DFT results

With PBEsol (partly with r²SCAN force constants) + T-matrix, we obtain for an Ag_Si center in diamond cubic silicon (defect charge of +1) (remark: not checked against measurements; rough, as its electronic state depends on the k-points; the force constants are rough; sensitive to a small gap between the defect's levels) a lowest phonon resonance frequency (sharp or broad resonance) in the scattering phase shifts of 1.4 THz.

Calculations on the reaction H2O(g) → O(surface) + H2(g) on Au(111) + 20.6 O/nm² (adsorbed on the bare surface) (cell area 0.87 nm²) with RPBE//r²SCAN+rVV10 (remark: r2SCAN+rVV10 missed its lab check; a rebuilt layer, which a real surface needn't reach) yield a cumulative average reaction energy up to this coverage, starting from zero of 2.61 eV.

With r²SCAN ΔSCF on r²SCAN+rVV10 geometries, we obtain for a C atom (in C2H6N; bonded to 3 H and N; C-N 1.45 Å) of reacted ZrCp(NMe2)3 (split into C9H17N2Zr (on Al and N) and C2H6N (on Al)) on clean AlN(10-10) slab (adsorbate coverage of 0.59 per nm²) (remark: its lab check passed, but had no case like this; other products may be lower) an EB(C 1s) (adsorbate-free surface E_vac = 0, calibrated to one experimental line) of 289.98 eV.

With r2SCAN, we obtain for interfacial diffusion of B at the Rh(111)/α-Al2O3(0001) coincidence interface with Al termination (3:1 surface unit cells, twist angle 30°, in-plane strain in Al2O3 of -2.2% and -2.2%) (remark: this method missed its lab check; an idealized interface; the cell's two interfaces act on each other across the thin layer) a diffusion activation energy along [-101], including any defect formation of 1.27 eV and a diffusion activation energy along [1-21], including any defect formation of 1.27 eV.

Calculations on the wet-etch step in which HF in water breaks the Mo-O bond of the MoO3 cluster model MoO2(OH)-OMoO2OH (1 M etchant, 2 more waters treated explicitly, bond from the metal to the incoming group forms first) with r²SCAN-D4/SMD//B3LYP-D4 (remark: this method missed its lab check; the metal has fewer neighbors than in many solids, so may react far more easily than its film; the metal may hold too few waters; ωB97M-V's barriers on metals are below measured ones; forms with a further bridge, which can be much lower, were left out) yield an effective activation Gibbs energy at 25 °C (maximum rise above the lowest preceding minimum, reactants included) of 40.8 kJ/mol and a base-10 logarithm of the per-bond Eyring rate in s⁻¹ at 25 °C and an etchant concentration of 1 mol L⁻¹ of 5.6.

Calculations on gaseous SbMe2(NHtBu) (name: (tert-butylamido)dimethylantimony) with ωB97M-V without VV10//ωB97X-D3(BJ) (remark: not checked against measurements) yield a mean static electronic polarizability volume α′ of 19.2 Å^3.

Calculations on H migration by the interstitial mechanism in TaSi2 in P6222 (at the highest saddle for diffusion in three dimensions, H next to 3 Si and 1 Ta) with r2SCAN yield a H Bader charge of -0.71 e and a volume of the H atom's Bader basin of 4.2 Å^3.

With optB86b-vdW, we obtain for a parallel bilayer of MgBr2 on GaSe midway between AbbA BcA and AbbA CaB stacking (sites lettered from the bottom, anions in capitals, strained to a common lattice) (remark: not checked against measurements) an electrostatic potential of the top vacuum region relative to the bottom one of 107.3 mV.

With r²SCAN ΔSCF on r²SCAN+rVV10 geometries, we obtain for an O atom (bonded to O, and to Si of the surface) of intact adsorbed O3 on amorphous SiO2 after drying, with 1.4 free OH/nm² and exposed, strained Si centers (adsorbate coverage of 0.69 per nm²) (remark: not checked against measurements; one small patch, and a learned potential made the glass; the surface is metastable, as it has a lower form) an initial-state O 1s CLS vs O bonded to O in O3(g) of -0.32 eV.

Calculations on the aqueous reaction Si(NH2)3-NH2 + HF2⁻ (Si–N scission, SiN_x cluster model) (1 extra explicit H2O, etchant concentration 1 mol/L, stepwise via adduct) with ωB97M-V/SMD//B3LYP-D4 (remark: this method missed its lab check; with so few waters the barrier may be far off; ωB97M-V's Si-N barriers are far below those from measured etch rates) yield a ΔE‡_elec(gas) contribution to ΔG‡ (25 °C) of 17.7 kJ/mol, a continuum solvation contribution to ΔG‡ at 25 °C of -29.6 kJ/mol, a ΔZPE term of the free-energy barrier ΔG‡ at 25 °C of 18.2 kJ/mol, a ΔH‡_thermal (25 °C, excl. ZPE) of -1.7 kJ/mol and an entropic contribution (−TΔS‡) to the Gibbs free energy of activation at 25 °C of 51.8 kJ/mol.

Calculations on the gas-phase ligand exchange NbHCl4 + SiH4 → NbH2Cl3 + SiH3Cl with transition-state theory with Eckart tunneling on r²SCAN-D4//ωB97X-D3(BJ) (remark: not checked against measurements) yield a log10 of the high-pressure-limit rate constant (cm³ molecule⁻¹ s⁻¹) at 100 °C of -26.0, a log10 of the high-pressure-limit rate constant (cm³ molecule⁻¹ s⁻¹) at 200 °C of -23.3, a log10 of the high-pressure-limit rate constant (cm³ molecule⁻¹ s⁻¹) at 300 °C of -21.6 and a log10 of the high-pressure-limit rate constant (cm³ molecule⁻¹ s⁻¹) at 400 °C of -20.3.

Calculations on a Zn atom (bonded to 5 O; 3.89 Å from the defect) at an O vacancy holding two H (charge +2; as one H on metal and a hydroxyl; the missing O was bonded to 4 In; nearest metals In at 1.9 Å, In at 2.0 Å, In at 2.4 Å, In at 2.6 Å and In at 3.3 Å) in amorphous In-Zn oxide (In:Zn = 2:1) with r2SCAN (remark: such values missed their lab check; a learned potential made the glass; includes a lasting rearrangement of the glass) yield a ⁶⁷Zn quadrupolar coupling constant C_Q of 23.0 MHz and an asymmetry ηQ of the quadrupole coupling tensor of 0.65.

With PBEsol ΔSCF on r²SCAN+rVV10 geometries, we obtain for an N atom (bonded to 2 C and Si) of intact adsorbed SiH2(NEt2)2 on NiSi(010) (clean surface, Pnma indexing, b = shortest axis) (adsorbate coverage of 0.44 per nm²) (remark: not checked against measurements; the thin slab distorts; the surface is metastable, as it has a lower form) a core-level N 1s binding-energy shift (relative to N bonded to 2 C and Si in gaseous SiH2(NEt2)2, after adding the adsorbate-free surface's work function) of -0.15 eV.

With DD-RSH-CAM, we obtain for an Ag_Ga center in cubic GaAl3P4 in P-43m (alloy with ordered site occupancies) a d_min(Ag–P), q = +1 of 2.51 Å, an off-centre displacement of the Ag atom at charge +1 of 0.01 Å, a d_min(Ag–P), q = 0 of 2.46 Å, an off-centre displacement of the Ag atom at charge 0 of 0.08 Å, a d_min(Ag–P), q = -2 of 2.48 Å and an off-centre displacement of the Ag atom at charge -2 of 0.01 Å.

With RPBE, we obtain for W diffusion along the (21-31) twin boundary in hcp Ru (remark: the same calculation in r2SCAN missed its lab check) a relative energy of substitutional W, referenced to the most stable W state there of 0.00 eV, a relative energy of the substitutional W–vacancy pair on Ru sites, referenced to the most stable W state there of 1.24 eV and an energy of the W interstitial/interstitialcy relative to the lowest-energy W configuration there of 1.55 eV.

Calculations on dissociation of adsorbed SiH3Cl into SiH2Cl* and H* on Si-terminated NbSi2(10-12) bearing 7.8 CH3O per nm² (A = 1.53 nm²) with RPBE//rev-vdW-DF2 (remark: the surface itself rearranges; the layer rearranges into a higher form than its reference, and a lower one may exist; the barrier may be far too high, as the top wasn't joined to the reactant; no saddle, as the path falls straight to the products) yield a height of the proposed path's energy maximum above the individually adsorbed products of 0.80 eV and a highest energy on the proposed pathway, relative to the vapour-phase reactant of 1.94 eV.